{"formula": "alpha-tellurium dioxide", "sg": "P4₁2₁2", "case": "Pdᵢ center", "xc": "G0W0 from r2SCAN + r2SCAN relaxation energies", "remark": "a lower state may be missing; less sure for a partly filled d or f shell; an unsure finite-size correction; a charge may not be stable; the host's gap may be too narrow; not converged with the cell's size; not checked against measurements", "ε(4+/3+) − Ev [eV]": 0.49, "ε(3+/2+) − Ev [eV]": 0.27}
{"formula": "amorphous In-Ga-Zn oxide (In:Ga:Zn = 3:2:1)", "case": "O atom (bonded to 1 In, 1 Ga and 1 Zn; 3.84 Å from the defect) at interstitial H (charge +1; as a hydroxyl; nearest metals Ga at 2.2 Å, Ga at 2.4 Å, Zn at 2.5 Å, In at 3.0 Å and In at 3.0 Å)", "xc": "r2SCAN", "remark": "such values missed their lab check; a learned potential made the glass", "¹⁷O C_Q [MHz]": 4.39, "EFG asymmetry parameter η": 0.34}
{"formula": "amorphous multicomponent oxide with In, Ga and Zn cations in a mole ratio of 2:3:1", "case": "In atom (bonded to 6 O; 3.41 Å from the defect) at an O vacancy holding two H (charge 0; as two H on metals; the missing O was bonded to 2 In and 2 Ga; nearest metals Ga at 2.2 Å, In at 2.3 Å, In at 2.4 Å, Ga at 2.5 Å and In at 3.4 Å)", "xc": "r2SCAN", "remark": "not checked against measurements; a learned potential made the glass; with the core hole its sign may differ", "ΔEB(In 1s, initial state) with respect to the pristine-film In average [eV]": 0.51, "initial-state In 1s core-level shift (CLS) from the same atom's binding energy in the pristine structure [eV]": -0.15}
{"formula": "fluorinated α-Al2O3(0001), with 10.2 F per nm²", "case": "ligand transfer F* + Al(CH3)3 → CH3* + AlF(CH3)2, which hands CH3 to a top Al atom (originally bonded to 2 O and 2 F; already with 2 CH3 in place of as many F), 1.37 nm² cell", "xc": "rev-vdW-DF2//r2SCAN+rVV10", "remark": "not checked against measurements; the starting surface has a lower form", "reactant adsorption energy before reaction (negative means binding) [eV]": -0.89, "final-state energy before desorption, relative to the separated reactants [eV]": 0.79}
{"formula": "α-cristobalite SiO2(101) with 4.9 single silanols per nm²", "case": "band of the Si-O stretch of OH bonded to Si (mixed with the bend of OH bonded to Si; the lower in wavenumber of 2 such; 2 modes per cell) at the reacting site after the step O-SiH2I* + H2O → O-SiH2(OH)* + HI (earlier: SiH2I2 binds at O-H and loses I as HI), 1.6 nm² cell", "xc": "PBEsol", "remark": "such values missed their lab check in r2SCAN+rVV10; the product may have lower forms", "intensity-weighted average harmonic wavenumber [cm-1]": 867}
{"formula": "amorphous multicomponent oxide with In, Ga and Zn cations in a mole ratio of 2:1:3", "case": "O atom (of a hydroxyl; neighbours Zn at 1.93 Å (which has 5 O), In at 2.10 Å (6 O); H at 0.973 Å; 0.97 Å from the defect) at interstitial H (charge +1; as a hydroxyl; nearest metals Zn at 2.6 Å, Ga at 2.8 Å, In at 2.8 Å, In at 2.8 Å and Ga at 2.9 Å), 1 eV line broadening, absolute energy scale set by the measured peak of ZnO", "xc": "r2SCAN with half a core hole", "remark": "not checked against measurements; a learned potential made the glass; includes a lasting rearrangement of the glass", "O K-edge σ_abs at peak 1 of 2 [Mb]": 0.50, "O K-edge XANES peak height (absolute cross section, 2nd of 2 peaks) [Mb]": 1.23}
{"formula": "monoclinic hafnia", "case": "nearest-neighbor Ta_Hf–Si_Hf pair, charge 0, spin 1/2, about C1 symmetry, nucleus: O with 1 Ta at 2.04 Å and 2 Hf at 2.10 to 2.14 Å, 2.77 Å from the atom with the most spin", "xc": "r2SCAN on HSE06 geometries", "remark": "in a test radical the isotropic part was over 25% off the all-electron value", "isotropic ¹⁷O hyperfine constant A_iso [MHz]": -44.1, "uniaxial hyperfine constant b of the oxygen-17 nucleus (A∥ = a + 2b) [MHz]": -3.38}
{"formula": "vacant N site close to the coherent, pseudomorphic Al₀.₅Ga₀.₅N/GaN(0001) interface", "case": "6.1 Å into Al₀.₅Ga₀.₅N from interface 1, Ga-face GaN (0001) / Al₀.₅Ga₀.₅N, mixed 2 Al, 2 Ga coordination", "xc": "HSE06", "remark": "one site in one model; one charge is only metastable; this method missed its lab check", "trap energy ET − EV for the +1/0 transition, with respect to the GaN valence band [eV]": 3.30, "E_CBM(GaN) − ε(+1/0) [eV]": -0.08, "trap energy ET − EV for the +1/0 transition, with respect to the Al₀.₅Ga₀.₅N valence band [eV]": 3.53, "E_CBM(Al₀.₅Ga₀.₅N) − ε(+1/0) [eV]": 0.62, "trap energy ET − EV for the 0/-1 transition, with respect to the GaN valence band [eV]": 3.56, "E_CBM(GaN) − ε(0/-1) [eV]": -0.35}